Calculated properties

| formula | symmetry | system | functional | remark | result |
|---|---|---|---|---|---|
| vanadium tungsten tantalum carbide (VWTa2C4) | No. 166 | - | PBEsol | - | heat of formation -0.41 eV/atom |
| Hf4C2AsSe | No. 187 | -2.25% isotropic strain within the (0001) plane | TPSS | - | mean density of states in a window of roughly ±0.2 eV centred on EF 0.286 states/eV per atom |
| molybdenum arsenide (Mo2As3) | No. 12 | ε_[001] = +1%, uniaxial | r2SCAN | - | mean density of states in a window of roughly ±0.2 eV centred on EF 0.365 states/eV per atom; strain energy per atom 0.690 meV/atom; longitudinal stress in uniaxial tension (+) or compression (−) 1.485 GPa |
| CMn2 | C2/m | spins parallel | PBEsol | - | magnetic moment per atom 1.17 Bohr magnetons per atom |
| Fe5Pt3 | P4/mmm | - | PBEsol | - | magnetic moment per atom 1.82 Bohr magnetons per atom |
| vanadium rhodium gallium telluride (V3RhGaTe8) | No. 160 | - | PBEsol | - | magnetic moment per atom 0.13 Bohr magnetons per atom |
| Ta2As2P | No. 8 | - | AM05 | doubtful: it includes the strain energy of another functional's geometry | heat of formation -0.45 eV/atom |
| N2O | Pnma | +1.12% shear strain between [001] and [100] | r2SCAN+D3(BJ) | - | electron effective mass 1.89 m₀ |
| ruthenium platinum cobalt germanide (RuPt2CoGe2) | No. 187 | - | HSE06 | doubtful: it includes the strain energy of another functional's geometry | heat of formation -0.08 eV/atom |
| indium aluminum telluride (InAlTe2) | No. 166 | - | PBEsol | - | second-order elastic constant C13 31.53 GPa; second-order elastic constant C33 41.17 GPa; second-order elastic constant C44 24.61 GPa; ν (Hill average) 0.303; polycrystalline longitudinal sound velocity 3.269 km/s; polycrystalline transverse sound velocity 1.738 km/s |
| rubidium indium iodide (RbIn3I4) | No. 65 | - | r2SCAN | doubtful | electron effective mass 0.32 m₀ |
| intermetallic Ta4Fe3 | No. 191 | - | MACE-MPA-0 (machine-learned potential) | without LO-TO splitting | highest phonon wavenumber at q = 0 (without LO–TO splitting) 245 1/cm |
| PdAlSn | R3m | on the lattice of PdInSn | LDA | - | mean density of states in a window of roughly ±0.2 eV centred on EF 0.487 states/eV per atom; mean Fermi speed 6.890 10⁵ m/s |
| Pb4SiGe3 | No. 160 | - | MS1 | - | mean atomic volume 29.9 A^3/atom |
| CuF3 | C2/m | - | PET-OMat-S+D3(BJ) (machine-learned potential) | - | mean atomic volume 12.6 A^3/atom |
| scandium titanium zinc nitride (Sc2TiZnN) | No. 123 | ε_[001] = -4.5%, uniaxial | LDA | - | mean atomic volume 14.6 A^3/atom |